optB86b-vdW on r2SCAN geometries predicts that interstitial magnesium (Mgᵢ) diffusion in trinickel silicide (Pm3̄m) (remark: not checked against measurements) has a migration barrier (in all three dimensions) of 1.65 eV and a solution energy at the highest saddle (against bulk Mg) of 5.30 eV.